We ran r2SCAN meta-GGA on Al2BiSbTe4 [P2/m] and found that its distance from bismuth to the closest atom in its first coordination shell is 3.183 angstrom and its longest Bi–neighbour distance in the first coordination sphere is 3.262 angstrom.
When BiO2 (dibismuth tetroxide) [C2/c] is calculated with r2SCAN meta-GGA, the distance from bismuth to the closest atom in its first coordination shell is 2.090 angstrom and the longest Bi–neighbour distance in the first coordination sphere is 2.312 angstrom.
We ran r2SCAN meta-GGA on BiLaNa2S3Te [Pm] and found that its distance from bismuth to the closest atom in its first coordination shell is 2.815 angstrom and its longest Bi–neighbour distance in the first coordination sphere is 3.055 angstrom.
We ran GGA-PBEsol on ScBiS2 (scandium bismuth sulfide) [C2/c] and found that its distance from bismuth to the closest atom in its first coordination shell is 2.757 angstrom and its longest Bi–neighbour distance in the first coordination sphere is 2.757 angstrom.